Simulation summary

tetragonal PtAuAgIn (#131) by HSE06 hybrid DFT (remark: doubtful: the k-mesh, or the interpolation on it, may be too coarse) => density of electronic states g(E) within roughly 0.2 eV on either side of the Fermi level 0.362 states/eV per atom
L10 VPt, +1% [001] uniaxial strain by DFT (PBEsol) => density of electronic states g(E) within roughly 0.2 eV on either side of the Fermi level 0.702 states/eV per atom, average band velocity magnitude at EF 4.588 10⁵ m/s, E(ε) − E(0) 1.488 meV atom⁻¹, uniaxial stress (tension positive) 3.697 GPa
rhombohedral Ag5Pd (#155), cell parameters taken from Ag5In by HSE06 hybrid DFT => density of electronic states g(E) within roughly 0.2 eV on either side of the Fermi level 0.236 states/eV per atom
Ta2ZrMoP4 (Pmm2), on the lattice of Ta2NbMoP4 by WC => density of electronic states g(E) within roughly 0.2 eV on either side of the Fermi level 0.267 states/eV per atom
hexagonal MoPd3 (#194) by r2SCAN meta-GGA => density of electronic states g(E) within roughly 0.2 eV on either side of the Fermi level 0.846 states/eV per atom
ScRhPt2 (P4/mmm), -1% uniaxial strain along [100] by HISS => density of electronic states g(E) within roughly 0.2 eV on either side of the Fermi level 0.528 states/eV per atom, average band velocity magnitude at EF 6.183 10⁵ m/s, E(ε) − E(0) 1.035 meV atom⁻¹, uniaxial stress (tension positive) -2.352 GPa
cubic PtCu2Al (#216) by HSE06 hybrid DFT => density of electronic states g(E) within roughly 0.2 eV on either side of the Fermi level 0.251 states/eV per atom, average band velocity magnitude at EF 12.85 10⁵ m/s
HfSi2 (P6222) by r2SCAN+rVV10 => density of electronic states g(E) within roughly 0.2 eV on either side of the Fermi level 0.314 states/eV per atom
L12 Ni3In, +2.4% [001] uniaxial strain by r2SCAN+rVV10 => density of electronic states g(E) within roughly 0.2 eV on either side of the Fermi level 0.696 states/eV per atom, average band velocity magnitude at EF 2.901 10⁵ m/s, spin polarization P close to the Fermi level -63.56 %, max. atomic spin moment ms 0.370 μ_B
hexagonal Hf2Ta2Al3 (#191) by SCAN => density of electronic states g(E) within roughly 0.2 eV on either side of the Fermi level 0.632 states/eV per atom
cubic nickel monogermanide (#198) by WC (remark: doubtful: the average over energy may be far from the value at the Fermi level itself, and can even change the other way) => density of electronic states g(E) within roughly 0.2 eV on either side of the Fermi level 0.418 states/eV per atom
hexagonal Ca5Mg (#187) by r2SCAN meta-GGA => density of electronic states g(E) within roughly 0.2 eV on either side of the Fermi level 1.131 states/eV per atom, isotropically averaged Drude plasma energy 3.741 eV, Drude plasma frequency for light polarized in the basal plane 3.458 eV, c-axis unscreened plasma energy 4.252 eV, ρ0λ averaged over transport directions 16.40 10⁻¹⁶ Ω m², basal-plane ρλ 17.81 10⁻¹⁶ Ω m²
rhombohedral LaScS2 (#160), cell parameters taken from LaYS2 by rSCAN => density of electronic states g(E) within roughly 0.2 eV on either side of the Fermi level 0.335 states/eV per atom
ZnPd5As (P4/mmm), on the lattice of MgPd5As by SCAN => density of electronic states g(E) within roughly 0.2 eV on either side of the Fermi level 0.409 states/eV per atom
hexagonal molybdenum mononitride (#194), (10-10) plane strained biaxially by -1.2% by optB88-vdW => density of electronic states g(E) within roughly 0.2 eV on either side of the Fermi level 0.380 states/eV per atom
tetragonal Ag2CdVTe4 (#121), -0.5% [001] uniaxial strain by HISS (remark: doubtful: it relaxed to a cell whose proportions differ from the given one's by over 8%) => density of electronic states g(E) within roughly 0.2 eV on either side of the Fermi level 0.256 states/eV per atom, spin polarization P close to the Fermi level 76.92 %, max. atomic spin moment ms 2.091 μ_B, E(ε) − E(0) 0.073 meV atom⁻¹, uniaxial stress (tension positive) -0.119 GPa
hexagonal silicon monotelluride (#194) by DFT-LDA => density of electronic states g(E) within roughly 0.2 eV on either side of the Fermi level 0.348 states/eV per atom, average band velocity magnitude at EF 7.504 10⁵ m/s, relative energy E_rel (reference: Cmc21 structure) 209.8 meV atom⁻¹
MoNi2Al3 (P4/mmm) by optB88-vdW => density of electronic states g(E) within roughly 0.2 eV on either side of the Fermi level 0.481 states/eV per atom
cubic CrFe4Pd (#216) by HSE06 hybrid DFT => density of electronic states g(E) within roughly 0.2 eV on either side of the Fermi level 0.257 states/eV per atom, spin polarization P close to the Fermi level 2.46 %, max. atomic spin moment ms 3.866 μ_B
rhombohedral La2Ir3Ga (#166) by r2SCAN meta-GGA => density of electronic states g(E) within roughly 0.2 eV on either side of the Fermi level 0.458 states/eV per atom, isotropically averaged Drude plasma energy 3.614 eV, Drude plasma frequency for light polarized in the basal plane 3.678 eV, c-axis unscreened plasma energy 3.482 eV, ρ0λ averaged over transport directions 20.94 10⁻¹⁶ Ω m², basal-plane ρλ 19.92 10⁻¹⁶ Ω m²
tetragonal FePt2Ni (#123), uniaxial ε_[001] = -2.25%, ε⊥ = 0 by HSE06 hybrid DFT => density of electronic states g(E) within roughly 0.2 eV on either side of the Fermi level 0.265 states/eV per atom, spin polarization P close to the Fermi level -43.72 %, max. atomic spin moment ms 3.738 μ_B, E(ε) − E(0) 7.273 meV atom⁻¹, uniaxial stress (tension positive) -7.481 GPa
trigonal LaScNi2Ga2 (#164) by HISS+SOC => density of electronic states g(E) within roughly 0.2 eV on either side of the Fermi level 0.557 states/eV per atom
tetragonal Ti2Ag (#139), +2% [100] uniaxial strain by GAM => density of electronic states g(E) within roughly 0.2 eV on either side of the Fermi level 0.684 states/eV per atom, average band velocity magnitude at EF 3.224 10⁵ m/s, E(ε) − E(0) 1.476 meV atom⁻¹, uniaxial stress (tension positive) 2.372 GPa
tetragonal WNi3Ga2 (#123) by DFT (PBEsol) => density of electronic states g(E) within roughly 0.2 eV on either side of the Fermi level 0.607 states/eV per atom, Hill shear modulus 74.78 GPa, polycrystalline Young's modulus (Hill) 200.4 GPa, single-crystal elastic constant C11 307.1 GPa, single-crystal elastic constant C12 147.2 GPa, single-crystal elastic constant C13 188.9 GPa